First-principles data

formula  space group  theory  result
triclinic Au2Ag5Pd2  P-1  DFT-r2SCAN  size of the Au NMR quadrupolar coupling CQ 43.4 MHz; highest-frequency Au NQR line 22.4 MHz
tetragonal IrTcCeSi2  I-4m2  DFT-r2SCAN  size of the Ir NMR quadrupolar coupling CQ 328 MHz; highest-frequency Ir NQR line 164 MHz
tetragonal AlIr2Mg  P4/mmm  DFT-r2SCAN  size of the Ir NMR quadrupolar coupling CQ 46.2 MHz; highest-frequency Ir NQR line 23.1 MHz
monoclinic SrIrF6·2H2O  P2_1/c  DFT-r2SCAN  size of the Ir NMR quadrupolar coupling CQ 849 MHz; highest-frequency Ir NQR line 424 MHz
La2Y6Mg  Pnnm  DFT-r2SCAN  size of the Mg NMR quadrupolar coupling CQ 1.94 MHz; highest-frequency Mg NQR line 0.583 MHz
monoclinic Sr2IrO8H8  P2_1/c  DFT-r2SCAN  size of the Ir NMR quadrupolar coupling CQ 674 MHz; highest-frequency Ir NQR line 368 MHz
trigonal IrHfBiO6  P-31c  DFT-r2SCAN  size of the Hf NMR quadrupolar coupling CQ 933 MHz; highest-frequency Hf NQR line 200 MHz; Vzz(Ir) 8.40 ×10²¹ V/m²; asymmetry parameter of the electric field gradient at Ir 0.00; size of the Ir NMR quadrupolar coupling CQ 166 MHz; highest-frequency Ir NQR line 82.9 MHz
Ba4InGe  P-1  DFT-r2SCAN  size of the Ge NMR quadrupolar coupling CQ 55.3 MHz; highest-frequency Ge NQR line 9.15 MHz
orthorhombic Zn4AuIr2  Cmmm  DFT-r2SCAN  size of the Au NMR quadrupolar coupling CQ 453 MHz; highest-frequency Au NQR line 227 MHz
Ta5VIr2  P-4m2  DFT-r2SCAN  size of the Ir NMR quadrupolar coupling CQ 100 MHz; highest-frequency Ir NQR line 50.3 MHz
tetragonal Al4Ga3AuLa2  P-4m2  DFT-r2SCAN  size of the Au NMR quadrupolar coupling CQ 280 MHz; highest-frequency Au NQR line 140 MHz
tetragonal PdIrSrGe2  P4/nmm  DFT-r2SCAN  size of the Ir NMR quadrupolar coupling CQ 68.4 MHz; highest-frequency Ir NQR line 34.2 MHz
trigonal Hg2BaF6  P-31m  DFT-r2SCAN  size of the Hg NMR quadrupolar coupling CQ 73.0 MHz; highest-frequency Hg NQR line 36.5 MHz
tetragonal Ir2V5Ta  P-4m2  DFT-r2SCAN  size of the Ir NMR quadrupolar coupling CQ 67.3 MHz; highest-frequency Ir NQR line 33.7 MHz
tetragonal ZnLa5Ge2  I4/mcm  DFT-r2SCAN  size of the Ge NMR quadrupolar coupling CQ 42.3 MHz; highest-frequency Ge NQR line 6.99 MHz
orthorhombic IrLuSi  Pnma  DFT-r2SCAN  size of the Ir NMR quadrupolar coupling CQ 308 MHz; highest-frequency Ir NQR line 170 MHz
monoclinic IrAuTe4  P2/m  r2SCAN+rVV10  size of the Ir NMR quadrupolar coupling CQ 153 MHz; highest-frequency Ir NQR line 77.8 MHz
tetragonal ZnAuAgPt  P4mm  DFT-r2SCAN  size of the Au NMR quadrupolar coupling CQ 101 MHz; highest-frequency Au NQR line 50.6 MHz
BaAlF6  Fm-3m  DFT-r2SCAN  size of the Al NMR quadrupolar coupling CQ 0.050 MHz; highest-frequency Al NQR line 0.015 MHz; Vzz(F) -7.73 ×10²¹ V/m²; asymmetry parameter of the electric field gradient at F 0.36
monoclinic Pd8NiCo2  C2/m  DFT-r2SCAN  size of the Ni NMR quadrupolar coupling CQ 9.76 MHz; highest-frequency Ni NQR line 4.93 MHz
tetragonal NiNaRb2F6  I4/mmm  r2SCAN+U  size of the Na NMR quadrupolar coupling CQ 2.24 MHz; highest-frequency Na NQR line 1.12 MHz; Vzz(Ni) -14.3 ×10²¹ V/m²; size of the Ni NMR quadrupolar coupling CQ 56.1 MHz; highest-frequency Ni NQR line 28.0 MHz
tetragonal AlIrSc2  P4/mmm  DFT-r2SCAN  size of the Ir NMR quadrupolar coupling CQ 184 MHz; highest-frequency Ir NQR line 91.8 MHz
Ba2Au6Ge  P-3m1  DFT-r2SCAN  size of the Au NMR quadrupolar coupling CQ 166 MHz; highest-frequency Au NQR line 92.0 MHz
monoclinic Bi3AuNi  P2_1/m  r2SCAN+rVV10  size of the Au NMR quadrupolar coupling CQ 139 MHz; highest-frequency Au NQR line 69.4 MHz
orthorhombic Al3AuRu2  Cmmm  DFT-r2SCAN  size of the Au NMR quadrupolar coupling CQ 394 MHz; highest-frequency Au NQR line 198 MHz
tetragonal Ir2HfSi2  I4/mmm  DFT-r2SCAN  size of the Ir NMR quadrupolar coupling CQ 99.3 MHz; highest-frequency Ir NQR line 49.7 MHz
monoclinic AuAg2FrS2  C2/m  r2SCAN+rVV10  size of the Au NMR quadrupolar coupling CQ 664 MHz; highest-frequency Au NQR line 332 MHz
monoclinic CdHgNaF6  Pc  DFT-r2SCAN  size of the Hg NMR quadrupolar coupling CQ 92.5 MHz; highest-frequency Hg NQR line 52.6 MHz
Sc2RuIrGa4  Amm2  DFT-r2SCAN  size of the Ir NMR quadrupolar coupling CQ 366 MHz; highest-frequency Ir NQR line 186 MHz
rhombohedral IrLaSi2  R-3m  DFT-r2SCAN  size of the Ir NMR quadrupolar coupling CQ 424 MHz; highest-frequency Ir NQR line 212 MHz
monoclinic OsInLi4O6  C2  DFT-r2SCAN  size of the Os NMR quadrupolar coupling CQ 44.4 MHz; highest-frequency Os NQR line 22.7 MHz
tetragonal InZnIr2Co2Ti2  P-4m2  DFT-r2SCAN  size of the Ir NMR quadrupolar coupling CQ 16.3 MHz; highest-frequency Ir NQR line 9.00 MHz